Within DFT (PBEsol), ZnAuHf (P-6m2) is found to have a direction-averaged resistivity scaling figure of merit (ρ0λ) of 10.00 10⁻¹⁶ Ω m², an ab-plane ρ × λ of 19.52 10⁻¹⁶ Ω m², a ρλ along the c-axis of 5.062 10⁻¹⁶ Ω m², a νH of 0.321, a vL (polycrystal) of 3.930 km/s and a speed of sound (shear waves, polycrystal) of 2.017 km/s.

LaPdAuAg (R3m) was studied in DFT (PBEsol), where its direction-averaged resistivity scaling figure of merit (ρ0λ) equals 16.34 10⁻¹⁶ Ω m², its ab-plane ρ × λ equals 13.35 10⁻¹⁶ Ω m², its ρλ along the c-axis equals 29.60 10⁻¹⁶ Ω m², its νH equals 0.373, its vL (polycrystal) equals 3.359 km/s and its speed of sound (shear waves, polycrystal) equals 1.512 km/s.

PdRh2Ru (P4/mmm) was studied in DFT (PBEsol), where its direction-averaged resistivity scaling figure of merit (ρ0λ) equals 4.902 10⁻¹⁶ Ω m², its ab-plane ρ × λ equals 4.226 10⁻¹⁶ Ω m², its ρλ along the c-axis equals 7.206 10⁻¹⁶ Ω m², its νH equals 0.271, its vL (polycrystal) equals 6.168 km/s and its speed of sound (shear waves, polycrystal) equals 3.459 km/s.

PdY2Te (R-3m) was studied in DFT (PBEsol), where its direction-averaged resistivity scaling figure of merit (ρ0λ) equals 21.95 10⁻¹⁶ Ω m², its ab-plane ρ × λ equals 22.67 10⁻¹⁶ Ω m², its ρλ along the c-axis equals 20.65 10⁻¹⁶ Ω m², its νH equals 0.322, its vL (polycrystal) equals 4.021 km/s and its speed of sound (shear waves, polycrystal) equals 2.059 km/s.

Within DFT (PBEsol), ZnLaCa (I4mm) is found to have a direction-averaged resistivity scaling figure of merit (ρ0λ) of 23.22 10⁻¹⁶ Ω m², an ab-plane ρ × λ of 16.18 10⁻¹⁶ Ω m², a ρλ along the c-axis of 179.3 10⁻¹⁶ Ω m², a νH of 0.231, a vL (polycrystal) of 3.608 km/s and a speed of sound (shear waves, polycrystal) of 2.135 km/s.

Within DFT (PBEsol), RhPtMo2 (P4/mmm) is found to have a direction-averaged resistivity scaling figure of merit (ρ0λ) of 7.676 10⁻¹⁶ Ω m², an ab-plane ρ × λ of 6.740 10⁻¹⁶ Ω m², a ρλ along the c-axis of 10.63 10⁻¹⁶ Ω m², a νH of 0.265, a vL (polycrystal) of 6.140 km/s and a speed of sound (shear waves, polycrystal) of 3.470 km/s.

AgCu2Ru3 (P3m1) (in the Ru3Ir2Ag lattice) was studied in DFT (PBEsol), where its direction-averaged resistivity scaling figure of merit (ρ0λ) equals 7.576 10⁻¹⁶ Ω m², its ab-plane ρ × λ equals 6.042 10⁻¹⁶ Ω m² and its ρλ along the c-axis equals 15.39 10⁻¹⁶ Ω m².

Within DFT (PBEsol), Cu2ScMg (P4/mmm) is found to have a direction-averaged resistivity scaling figure of merit (ρ0λ) of 9.220 10⁻¹⁶ Ω m², an ab-plane ρ × λ of 10.17 10⁻¹⁶ Ω m², a ρλ along the c-axis of 7.769 10⁻¹⁶ Ω m², a νH of 0.288, a vL (polycrystal) of 5.105 km/s and a speed of sound (shear waves, polycrystal) of 2.788 km/s.